Computed values

- Hf₂Co₄Ga₃ in C2/m, #12, (001) slab, 7.8 Å slab: HSE06 N(E) within ~0.2 eV of EF 0.395 states/eV per atom, spin polarization P close to the Fermi level -1.33 %, maximum local spin moment 1.800 μB
- CoNi₂Zn in R3̄m, #166: LDA N(E) within ~0.2 eV of EF 1.052 states/eV per atom, mean Fermi speed 3.004 10⁵ m/s, spin polarization P close to the Fermi level -59.78 %, maximum local spin moment 1.693 μB